| formula | case | theory | remark | result |
|---|---|---|---|---|
| CH$_{3}$C(CH)(O)O(ads) → CH$_{3}$C(O)O(ads) + CH(ads) on Ru(10$\bar{1}$1) | - | RPBE//rev-vdW-DF2 | not checked against measurements | reaction energy (each species adsorbed separately) -1.84 eV |
| H$_{2}$O* + Br* → HBr* + OH* on the Mo/N-terminated β-Mo$_{2}$N(001) surface | - | RPBE//rev-vdW-DF2 | not checked against measurements | reaction energy (each species adsorbed separately) 1.47 eV |
| Co(0001) with 1.2 Cl per nm² on its terrace | etch step *Co + *Cl → CoCl(g) (the Co is an adatom, and takes Cl from the terrace), 0.84 nm² cell | RPBE//r2SCAN+rVV10 | not checked against measurements | reaction energy (to the adsorbed products, before desorption) 0.15 eV |
| Si(100) 2×1 with both atoms of every dimer bearing one Cl | etch step (*Ge)2(*GeCl)SiCl → the surface without it + SiCl2(g) (SiCl2 leaving, with its neighbour's Cl; Ge in place of three of the site's Si neighbours), A = 1.18 nm² per surface cell | RPBE//r2SCAN+rVV10 | r2SCAN+rVV10 missed its lab check on desorption; for the first to leave a perfect terrace | reaction energy (to the separated products) 2.61 eV; desorption energy of the gaseous product -0.41 eV |
| low-density non-crystalline SiO$_{2}$ | reaction Si-O + H2O → Si-OH + H-O of one molecule with one Si-O bond, attack on Si bonded to 4 O, cleaving one typical 1.63 Å bond to O that bridges 2 Si at 127° | PBE0-D3(BJ) on r2SCAN+rVV10 geometries | the same calculation in r2SCAN+rVV10 missed its lab check on reaction energies; the glass is a bond-switching model; other bonds change too | reaction energy (from the free gas and the empty glass, negative if favourable) 0.38 eV |
| reaction Co(CH3NC(CH2)NCH3)(Me-amd)* → Co(Me-amd)* + CH3NC(CH2)NCH3* on Si-terminated CoSi2(111) | Me-amd: N,N'-dimethylacetamidinate | rev-vdW-DF2 | this method puts whole depositions too far uphill | reaction energy (each species adsorbed separately) -0.54 eV |
| step H$_{2}$O* + I* → HI* + OH* on the Si-terminated (112) facet of the tetragonal phase of MoSi$_{2}$ | - | rev-vdW-DF2 | not checked against measurements | reaction energy (each species adsorbed separately) 0.36 eV |
| reaction Ni(tmeda)Cl2* + H* → Ni(tmeda)Cl* + HCl* on Al/Ni-terminated NiAl(110) | tmeda: tetramethylethylenediamine | optB88-vdW//rev-vdW-DF2 | this method puts whole depositions too far uphill | reaction energy (each species adsorbed separately) 0.18 eV |
| bare Mo(110) | reaction C6H17N2Si* + H2O → SiMe2(NMe2)2 + OH* at a full inhibitor layer of bis(dimethylamino)dimethylsilane (bound by SiMe2(NMe2)2 → SiC6H17N2* + ½ H2; 2.0 per nm²), 1.54 nm² cell | RPBE//r2SCAN+rVV10 | r2SCAN+rVV10 missed its lab check on layers' densities and losses; other bonds change too | reaction energy (from the separated reactants to the adsorbed products) -0.59 eV; reaction energy (from the separated reactants to the separated products) -2.50 eV; desorption energy of the gaseous product -1.91 eV |
| surface reaction CCHC_ads → CHC_ads + C$_{ads}$ over Rh(211) | - | rev-vdW-DF2 | not checked against measurements | reaction energy (each species adsorbed separately) -0.89 eV |
| native oxide of molybdenum, modeled as amorphous MoO$_{3}$ with 4.1 OH per nm² | reaction O-H* + Si(nPr)(OMe)3 → O-Si(nPr)(OMe)2* + MeOH (Si(nPr)(OMe)3 = trimethoxy(propyl)silane), slab cell with a surface area of 1.46 nm² | HSE06-D3(BJ)//r2SCAN+rVV10 | not checked against measurements; one patch of a glass that a learned potential made | reaction energy (from the separated reactants to the adsorbed products) -0.91 eV; reaction energy (from the separated reactants to the separated products) -0.59 eV; desorption energy of the gaseous product 0.32 eV |
| loss of one H atom from adsorbed CH$_{3}$O to the Pt(111) surface, leaving HCHO* and H* | - | optB88-vdW//rev-vdW-DF2 | not checked against measurements | reaction energy (each species adsorbed separately) -0.30 eV |
| clean Cu(111) | reaction Ta(NMe2)5 → Ta(NMe2)4* + NMe2* (Ta(NMe2)5 = pentakis(dimethylamido)tantalum) at a full inhibitor layer of butanethiol (bound by BuSH → C4H9S* + ½ H2; 6.1 per nm²), slab cell with a surface area of 1.48 nm² | rev-vdW-DF2//r2SCAN+rVV10 | not checked against measurements; a product has no bond to the surface, and might desorb; a surface atom is drawn up, over an unknown barrier | reaction energy (from the separated reactants to the adsorbed products) 2.23 eV |
| reaction CNH* → NH* + C* on Al-terminated θ-CuAl$_{2}$(001) | - | optB88-vdW//rev-vdW-DF2 | not checked against measurements | reaction energy (each species adsorbed separately) -1.38 eV |
| CH$_{3}$NCHCH* dissociation to CH$_{3}$NCHC* + H* on the CoSi(100) surface exposing both Co and Si | - | RPBE//rev-vdW-DF2 | not checked against measurements | reaction energy (each species adsorbed separately) 0.14 eV |
| Zr$_{2}$Al$_{2}$O$_{7}$ with an amorphous structure | reaction Al-O + HF → Al-F + H-O of one molecule with one Al-O bond, avg. over 3 typical bond sites | rev-vdW-DF2 on r2SCAN+rVV10 geometries | the same calculation in r2SCAN+rVV10 missed its lab check on reaction energies; a learned potential made the glass; the search is unsure in glasses with a metal; many such bonds gave no path; at some sites the attacked bond doesn't fully break; at some sites it includes a lasting rearrangement of the glass | reaction energy (from the free gas and the empty glass, negative if favourable) -0.11 eV |
| dissociation of adsorbed CH$_{3}$O into HCHO* and H* on Si-terminated NbSi$_{2}$(10$\bar{1}$2) | - | r2SCAN+rVV10//rev-vdW-DF2 | not checked against measurements; the surface itself rearranges | reaction energy (each species adsorbed separately) 0.25 eV |
| the reaction Al(Me-amd)(C2H5)* → Al(Me-amd)* + C2H5* on Al-terminated RuAl(100) | Me-amd: N,N'-dimethylacetamidinate | rev-vdW-DF2 | this method puts whole depositions too far uphill | reaction energy (each species adsorbed separately) 0.26 eV |
| reaction SiH4* + Cl* → SiH3* + HCl* on Si-terminated ZrSi2(021) (axes c < a < b) | - | r2SCAN+rVV10//rev-vdW-DF2 | not checked against measurements | reaction energy (each species adsorbed separately) 0.65 eV |
| the reaction tmeda* → CH3N(CH3)CH2CHN(CH3)CH3* + H* on Ni(111) | tmeda: tetramethylethylenediamine | RPBE//rev-vdW-DF2 | not checked against measurements | reaction energy (each species adsorbed separately) 0.01 eV |
| surface step SiH$_{4}$* + F* ⟶ SiH$_{3}$* + HF* on RuSi(110) with the CsCl structure and mixed Ru/Si termination | - | RPBE//rev-vdW-DF2 | not checked against measurements | reaction energy (each species adsorbed separately) 0.70 eV |
| the reaction Sc(MeCp)* → Sc* + (MeCp)* on Al/Sc-terminated Al3Sc(111) | - | rev-vdW-DF2 | this method puts whole depositions too far uphill | reaction energy (each species adsorbed separately) 1.30 eV |
| the reaction WI2* → WI* + I* on W(110) | - | RPBE//rev-vdW-DF2 | this method puts whole depositions too far uphill; a bond is so stretched that an adsorbate may be little more than its pieces; a pose with a barely broken bond is lower | reaction energy (each species adsorbed separately) -0.20 eV |
| amorphous SiOCN (hydrogen content 11 at.%, cell composition Si$_{40}$O$_{40}$N$_{18}$C$_{10}$H$_{14}$) | reaction Si-O + H2O → Si-OH + H-O of one molecule with one Si-O bond, avg. over 3 typical bond sites | rev-vdW-DF2 on r2SCAN+rVV10 geometries | the same calculation in r2SCAN+rVV10 missed its lab check on reaction energies; the glass is a bond-switching model; at some sites the attacked bond doesn't fully break | reaction energy (from the free gas and the empty glass, negative if favourable) 0.98 eV |